Compound & Symmetry & System & Functional & Remark & Result & observed \\
\hline
MnFe2Al3 & Pmmm & - & DFT-r2SCAN & - & magnetic moment per atom 0.0 μB/atom & - \\
V2F9 & Pc & - & a learned potential, on a structure that the potential relaxed and DFT didn't & - & volume of the MLFF-optimized structure without DFT optimization 13.68 Å³ per atom; formation energy from a machine-learning potential on its own relaxed structure without DFT relaxation -2.678 eV/atom; MLP-predicted formation energy with respect to competing phases for a structure relaxed by the MLP only, without DFT 50 meV atom⁻¹ & - \\
orthorhombic bismuth chromite & - & - & DFT-HSE06 & - & computed direct gap E_g^dir 3.55 eV; density ρ 8.90 g/cm³; signed distance to the hull of all other phases (positive above) 43 meV atom⁻¹ & BiCrO3 (perovskite, C2/c): density 8.715 g/cm³ (from unit-cell volume) \\
nickel scandium oxide Ni7Sc2O10 & P-1, No. 2 & - & r2SCAN+U & - & magnetic moment per atom 0.0 μB/atom & - \\
YMgSi2Te6 & R3, No. 146 & - & r2SCAN+rVV10 & - & magnetic moment per atom 0.0 μB/atom & - \\
titanium tin fluoride TiSn3F12 & P-1, No. 2 & - & DFT-HSE06 & - & computed direct gap E_g^dir 4.22 eV; computed E_gap with SO coupling 4.11 eV & - \\
ordered ZnSe0.75S0.25 & R3m, No. 160 & - & DFT-r2SCAN & - & modulus of elasticity in shear 31 GPa; Young's modulus 81 GPa & - \\
LiMgBN2 & I-4m2 & - & r2SCAN+rVV10 & - & density ρ 1.86 g/cm³; signed distance to the hull of all other phases (positive above) -1 meV atom⁻¹; E_coh per atom 4.96 eV/atom & LiMgBN2 (tetragonal): density 1.81 g/cm³ (X-ray density) \\
Ti3Ge2N2 & P63/mmc, No. 194 & neutral point defect V_Ge, in the germanium-rich limit & DFT-r2SCAN & - & formation enthalpy 0.4 eV & - \\
silver rhodium selenide AgRh2Se4 & Fd-3m, No. 227 & - & r2SCAN+rVV10 & - & bulk modulus B 97 GPa & - \\
neodymium osmium boride Nd2Os3B5 & C2, No. 5 & - & DFT-r2SCAN & - & formation energy -0.5 eV/atom & - \\
TiTa2Fe2CoAs3 & Imm2, No. 44 & - & DFT-r2SCAN & - & volume per atom 15 Å³ per atom & - \\
pyrochlore Pb2Ho2O7 & - & - & DFT-r2SCAN & - & density ρ 9.47 g/cm³; signed distance to the hull of all other phases (positive above) -17 meV atom⁻¹ & - \\
intermetallic Pr6Y17Mg4Pt7 & P63mc, No. 186 & - & DFT-PBEsol & - & formation energy -0.6 eV/atom & - \\
Gd3GaO & Pm-3m & (111) surface & DFT-r2SCAN & - & E_vac − E_F 3.5 eV & - \\
chromium diselenide (CrSe2) & P-3m1, No. 164 & (0001) face, slab: large & BEEF-vdW, on RPBE's structures & - & energy of adsorption E_ad of oxygen at the BEEF-vdW level 2.37 eV; E_ads of OOH (BEEF-vdW) 4.09 eV; ΔΔE_ads(O − OOH) from DFT with BEEF-vdW -1.73 eV & - \\
scandium indium iodide ScInI6 & P-31m, No. 162 & - & the study of doping limits (r2SCAN+rVV10, against HSE06's band edges) & - & p-type doping limit above the VBM 0.05 eV; n-type doping limit below the CBM -0.10 eV; larger of the n-type and p-type doping limits 0.05 eV & - \\
BeAl2GeN4 & Pc, No. 7 & - & DFT-r2SCAN & - & formation energy -1.2 eV/atom & - \\
ScAsS & P4/nmm, No. 129 & (001) face & r2SCAN+rVV10 & - & surface energy 0.8 J m-2 & - \\
ε-Cu3Sn & Pmmn, No. 59 & (211) face & DFT-r2SCAN & - & E_vac − E_F 4.6 eV & - \\
HgBeS2 & I-42d & - & DFT-r2SCAN & no self-trapped carrier was found & E_ST (hole) 0.00 eV & - \\
copper molybdenum oxide Cu2MoO4 & Cmc21, No. 36 & - & r2SCAN+U & - & volume per atom 13 Å³ per atom & - \\
intermetallic MnCo4Pt3 & R-3m, No. 166 & - & DFT-r2SCAN & - & formation energy -0.2 eV/atom & - \\
CsCl-type CsBr & Pm-3m & - & TDDFT on the F centre (PBE0, in an embedded cluster) & - & TDDFT ⟨E_abs⟩ of the F center 2.28 eV; lowest F-center absorption energy (TDDFT) 2.28 eV; energy splitting ΔE of the F center's optical absorption band in TDDFT 0.00 eV & - \\